DFT results

(101) surface of α-cristobalite SiO2 with a single-silanol density of 4.9 nm⁻², C atom (in a molecule with no bond to the surface; bonded to 3 H and C; C-C 1.52 Å) of intact adsorbed Zr(NEtMe)4, surface concentration Γ = 0.61 nm⁻² by r2SCAN on r2SCAN+rVV10 geometries (remark: at best metastable, as a reacted form is lower) → Bader charge of C (ground state) 0.04 e, Bader charge of C (with the core hole, counting its charge) -1.13 e, adsorbate's gain of Bader electrons with the core hole (which overstates the charge transfer) 0.06
single Si vacancy in the near-interface region of Si2N2O on (001)-oriented Si, 3.5 Å from interface 1 into the Si, bonded to 4 Si atoms by HISS (remark: one site in one model; one charge is only metastable; the same calculation in HSE06 missed its lab check) → transition level above valence band of Si (-2/-3) 1.99 eV
a-InGaO (In:Ga = 1:2), O atom (bonded to 2 In and 1 Ga; 3.73 Å from the defect) at an O vacancy (charge 0; the missing O was bonded to 2 In and 1 Ga; nearest metals Ga at 1.5 Å, In at 1.8 Å, In at 2.3 Å, Ga at 3.4 Å and Ga at 3.4 Å) by LAK on r2SCAN geometries (remark: such values missed their lab check; a learned potential made the glass) → quadrupole coupling C_Q of ¹⁷O 5.08 MHz
unpassivated θ-TaN(0001), Ta-terminated, ordered monolayer of the thiol C6H6S (R-SH → RS* + ½ H2, R = phenyl), 3.84 molecules/nm², 2 per cell by BEEF-vdW on rev-vdW-DF2 geometries (remark: not checked against measurements; the uncoated surface has a lower, rebuilt form; a ring has leant over, and binds through its carbons) → reaction energy per molecule (from the uncoated surface and the gas, negative if favourable) -2.98 eV
IGZO (P2/m, monoclinic), lithium substitutional on zinc adjacent to a lithium substitutional on zinc, ordered-cation model, N↑ − N↓ equivalent to 1 μB at q = -1 and 0 μB at q = -2 by HSE06 (remark: the pair isn't bound at some charges; such barriers missed their lab check, and real ones can be far lower) → classical capture barrier from the configuration-coordinate curves (electron capture at charge -1) 0.01 eV
gas-phase formation of SiHI2NHC(CH3)3 and H2 from SiH2I2 and (CH3)3CNH2 by protonolysis by transition-state theory with Eckart tunneling on ωB97M-V//ωB97X-D3(BJ) (remark: this method missed its lab check on rates) → log10 of the reaction probability per collision (100 °C, high-pressure limit) -24.1, log10 of the reaction probability per collision (200 °C, high-pressure limit) -20.7, log10 of the reaction probability per collision (300 °C, high-pressure limit) -18.3, log10 of the reaction probability per collision (400 °C, high-pressure limit) -16.5
surface reaction H2(ad) → 2 H(ad) on Ru(0001) with coadsorbed C2H5 (5.9 nm⁻²), cell cross-section 1.02 nm^2 by RPBE//rev-vdW-DF2 (remark: any barrier to entering the layer is left out; no saddle, as the path falls straight to the products) → energy of the proposed path's top relative to the gas-phase reactant 0.19 eV
reaction Zr(MeCp)2(CH3)* → Zr(MeCp)(CH3)* + (MeCp)* on Al-terminated D023-ZrAl3(110) by RPBE//rev-vdW-DF2 (remark: this method puts whole depositions too far uphill) → reaction energy (each species adsorbed separately) -0.44 eV
uncoated wurtzite-phase ZnO (10-10), ordered monolayer of the carboxylic acid C7H5F9O2 (R-COOH → RCOO* + H*, R = 1H,1H,2H,2H-perfluorohexyl, H* on a surface anion), 1.99 molecules/nm², 1 per cell by BEEF-vdW on rev-vdW-DF2 geometries (remark: this kind of calculation missed its lab check; such changes were mostly too negative) → change in work function on coating (the step in the vacuum level, with no band bending) 0.18 eV
single adsorbed cobalt atom on (111)-oriented aluminum strained 1.5% in biaxial tension by RPBE (remark: not checked against measurements; a lower route may have been missed; the adatom is metastable, as it's lower once it enters or rearranges the surface; functionals disagree on its spin) → hopping diffusion barrier in the easiest direction 0.329 eV, barrier for exchange with a surface atom 0.004 eV
an extra Mo atom in amorphous SrTiO3, charge 0, mean over cells by DD-PBE0 on r2SCAN geometries (remark: not checked against measurements; a learned potential made the glass; a saddle is unconfirmed; an electronic state is unsure) → barrier to migrate 10 Å from its lowest site 4.00 eV
Ir (Fm-3m), interstitial C next to a vacancy of Ir by r2SCAN + defect scattering theory → residual resistivity in the dilute limit 5.36 μΩ cm per at.%